First-principles data

Formula  Space group  Case  Functional  Remark  Photon energy at which absorption reaches 1 per μm with spin-orbit coupling [eV]
ordered CdTe₀.₅Se₀.₅  P4̄m2, tetragonal  gap: G0W0, wavelength: 589, thickness: 500  r²SCAN with spin-orbit coupling, by independent particles and with the shift to G0W0's gap, where absorption reaches 1 per μm  -  1.47
I₂Te₂Th  C2/m, monoclinic  gap: HSE06, wavelength: 589, thickness: 500  r²SCAN with spin-orbit coupling, by independent particles and with the shift to HSE06's gap, where absorption reaches 1 per μm  by direct transitions alone, 0.49 eV above the indirect gap  1.65
SbSiTe₃  R3̄, rhombohedral  gap: HSE06, wavelength: 589, thickness: 500  r²SCAN with spin-orbit coupling, by independent particles and with the shift to HSE06's gap, where absorption reaches 1 per μm  -  0.92
ordered AlTe₀.₅Se₀.₅  R3m, rhombohedral  gap: G0W0, wavelength: 589, thickness: 500  r²SCAN with spin-orbit coupling, by independent particles and with the shift to G0W0's gap, where absorption reaches 1 per μm  by direct transitions alone, 0.69 eV above the indirect gap  2.80
MgSnTe₄Tl₂  I4̄2m, tetragonal  gap: HSE06, wavelength: 589, thickness: 500  r²SCAN with spin-orbit coupling, by independent particles and with the shift to HSE06's gap, where absorption reaches 1 per μm  0.60 eV above the gap  1.42